## GaMoO2 in P2/c, (100) surface
r2SCAN results
adsorption energy of H2O by r2SCAN: -0.18 eV
adsorption energy of NH3 by r2SCAN: -0.46 eV
adsorption energy of H2O less that of NH3 by r2SCAN: 0.275 eV